The reaction Ge2H6(g) → Ge2H5* + H* (dissociative adsorption) at the two atoms of one dimer (bare Si and bare Si) on unpassivated, adsorbate-free Si(001) surface, 2×1 (2.36 nm² cell) was studied in r2SCAN+rVV10, where its length of the new Ge-Si bond in the product equals 2.38 Å and its length of the new H-Si bond in the product equals 1.49 Å.